Q: What does PET-MAD-S 1.6 (machine-learned potential) give for cubic SnTl2Cl6 (Fm-3m) (+0.8% equibiaxial strain in (110))?
A: The energy relative to the unstrained cell is 0.359 meV/atom and the mean in-plane stress, positive in tension is 0.257 GPa.

Q: What does MACE-MPA-0 (machine-learned potential) give for Sn2PbSi (R3m) (-2% uniaxial strain along [0001])?
A: The energy relative to the unstrained cell is 1.884 meV/atom and the uniaxial stress, positive in tension is -0.923 GPa.

Q: What does MACE-MPA-0 (machine-learned potential) give for monoclinic CoRuSi2 (P2_1) (-2% equibiaxial strain in (001))?
A: The energy relative to the unstrained cell is 11.24 meV/atom and the mean in-plane stress, positive in tension is -7.699 GPa.

Q: What does PET-OMat-S (machine-learned potential) give for TaVN2 (Amm2) (+1.6% biaxial strain in the (001) plane)?
A: The energy relative to the unstrained cell is 11.33 meV/atom and the mean in-plane stress, positive in tension is 11.23 GPa.